Simulation summary

RhIn4 (P4/mmm) was studied in r2SCAN, where its colour CIELAB (L*) equals 80, its colour CIELAB (a*) equals 5, its colour CIELAB (b*) equals -3 and its colour CIELAB (C*) equals 6. BaSrRu2Ge2 (P4mm) was studied in r2SCAN, where its colour CIELAB (L*) equals 69, its colour CIELAB (a*) equals 0.00, its colour CIELAB (b*) equals 3 and its colour CIELAB (C*) equals 3. TiTaTe4 (P2/m) was studied in r2SCAN+rVV10, where its colour CIELAB (L*) equals 61, its colour CIELAB (a*) equals 0.00, its colour CIELAB (b*) equals -4 and its colour CIELAB (C*) equals 4. YbOs2P2 (I4/mmm) was studied in r2SCAN, where its colour CIELAB (L*) equals 69, its colour CIELAB (a*) equals 0.00, its colour CIELAB (b*) equals -3 and its colour CIELAB (C*) equals 3. MgVGe (P4/nmm) was studied in r2SCAN, where its colour CIELAB (L*) equals 74, its colour CIELAB (a*) equals 1, its colour CIELAB (b*) equals 0.00 and its colour CIELAB (C*) equals 1. EuYb2SbBr3 (P4/mmm) was studied in r2SCAN+rVV10, where its colour CIELAB (L*) equals 52, its colour CIELAB (a*) equals -2, its colour CIELAB (b*) equals 1 and its colour CIELAB (C*) equals 2. La2Rh4PdAs3 (P-4m2) was studied in r2SCAN, where its colour CIELAB (L*) equals 75, its colour CIELAB (a*) equals 2, its colour CIELAB (b*) equals 3 and its colour CIELAB (C*) equals 4. Ba2Pd6InSi (R-3m) was studied in r2SCAN, where its colour CIELAB (L*) equals 77, its colour CIELAB (a*) equals 0.00, its colour CIELAB (b*) equals 0.00 and its colour CIELAB (C*) equals 0.00. Within r2SCAN, CaAu11Si (C2/m) is found to have a colour CIELAB (L*) of 84, a colour CIELAB (a*) of 1, a colour CIELAB (b*) of 12 and a colour CIELAB (C*) of 12. Pd8Zn2Se (Immm) was studied in r2SCAN, where its colour CIELAB (L*) equals 81, its colour CIELAB (a*) equals -1, its colour CIELAB (b*) equals 5 and its colour CIELAB (C*) equals 5. Within r2SCAN, BaPdAuGa2 (P4/nmm) is found to have a colour CIELAB (L*) of 86, a colour CIELAB (a*) of -2, a colour CIELAB (b*) of 7 and a colour CIELAB (C*) of 7. Y2Au2Al3 (C2/m) was studied in r2SCAN, where its colour CIELAB (L*) equals 80, its colour CIELAB (a*) equals 0.00, its colour CIELAB (b*) equals 5 and its colour CIELAB (C*) equals 5. Ta2IrB2 (Immm) was studied in r2SCAN, where its colour CIELAB (L*) equals 79, its colour CIELAB (a*) equals -1, its colour CIELAB (b*) equals 5 and its colour CIELAB (C*) equals 5. Within r2SCAN, Rh5Ir (Amm2) is found to have a colour CIELAB (L*) of 90, a colour CIELAB (a*) of 0.00, a colour CIELAB (b*) of 2 and a colour CIELAB (C*) of 2. Cs2Mo3As3 (P-6m2) was studied in r2SCAN+rVV10, where its colour CIELAB (L*) equals 71, its colour CIELAB (a*) equals 2, its colour CIELAB (b*) equals 0.00 and its colour CIELAB (C*) equals 2. Within r2SCAN, CaMg2Au2In2 (R-3m) is found to have a colour CIELAB (L*) of 76, a colour CIELAB (a*) of 10, a colour CIELAB (b*) of 0.00 and a colour CIELAB (C*) of 10. ScRu2Al2 (P4/mbm) was studied in r2SCAN, where its colour CIELAB (L*) equals 80, its colour CIELAB (a*) equals -2, its colour CIELAB (b*) equals 12 and its colour CIELAB (C*) equals 12. Ir2CuSn (Fm-3m) was studied in r2SCAN, where its colour CIELAB (L*) equals 77, its colour CIELAB (a*) equals -1, its colour CIELAB (b*) equals 9 and its colour CIELAB (C*) equals 9. Hf3Pd2Ga4 (C2/m) was studied in r2SCAN, where its colour CIELAB (L*) equals 75, its colour CIELAB (a*) equals 1, its colour CIELAB (b*) equals 3 and its colour CIELAB (C*) equals 3. Mg2AgSn (P4/mmm) was studied in r2SCAN, where its colour CIELAB (L*) equals 92, its colour CIELAB (a*) equals -5, its colour CIELAB (b*) equals 7 and its colour CIELAB (C*) equals 8. Sr2PtGa3 (Fmmm) was studied in r2SCAN, where its colour CIELAB (L*) equals 84, its colour CIELAB (a*) equals -4, its colour CIELAB (b*) equals 13 and its colour CIELAB (C*) equals 13. Within r2SCAN, CaYRh2In4 (Amm2) is found to have a colour CIELAB (L*) of 75, a colour CIELAB (a*) of 4, a colour CIELAB (b*) of -1 and a colour CIELAB (C*) of 4. GaSnGe2 (I-42d) was studied in r2SCAN, where its colour CIELAB (L*) equals 60, its colour CIELAB (a*) equals 2, its colour CIELAB (b*) equals -4 and its colour CIELAB (C*) equals 4. Sc4AlSnN2 (P-6m2) was studied in r2SCAN, where its colour CIELAB (L*) equals 75, its colour CIELAB (a*) equals 1, its colour CIELAB (b*) equals 4 and its colour CIELAB (C*) equals 4. Within r2SCAN, NiRu2B2 (P4/mbm) is found to have a colour CIELAB (L*) of 85, a colour CIELAB (a*) of -1, a colour CIELAB (b*) of 3 and a colour CIELAB (C*) of 3. uranium beryllide (Fm-3c) was studied in r2SCAN, where its colour CIELAB (L*) equals 74, its colour CIELAB (a*) equals 1, its colour CIELAB (b*) equals 0.00 and its colour CIELAB (C*) equals 1. Ir3In7 (Im-3m) was studied in r2SCAN, where its colour CIELAB (L*) equals 68, its colour CIELAB (a*) equals 4, its colour CIELAB (b*) equals -6 and its colour CIELAB (C*) equals 7. Within r2SCAN, CaPtSi2 (Cmcm) is found to have a colour CIELAB (L*) of 72, a colour CIELAB (a*) of 1, a colour CIELAB (b*) of 1 and a colour CIELAB (C*) of 1. Rh4Pt5Cu (P4/mmm) was studied in r2SCAN, where its colour CIELAB (L*) equals 90, its colour CIELAB (a*) equals 0.00, its colour CIELAB (b*) equals 3 and its colour CIELAB (C*) equals 3. Within r2SCAN, Pd4Pt5Cu2 (C2/m) is found to have a colour CIELAB (L*) of 88, a colour CIELAB (a*) of 0.00, a colour CIELAB (b*) of 5 and a colour CIELAB (C*) of 5. CaLaPd2Al4 (Amm2) was studied in r2SCAN, where its colour CIELAB (L*) equals 78, its colour CIELAB (a*) equals 0.00, its colour CIELAB (b*) equals -2 and its colour CIELAB (C*) equals 2. Within r2SCAN+rVV10, BaPtBr5 (C2/c) is found to have a colour CIELAB (L*) of 57, a colour CIELAB (a*) of 9, a colour CIELAB (b*) of 8 and a colour CIELAB (C*) of 13.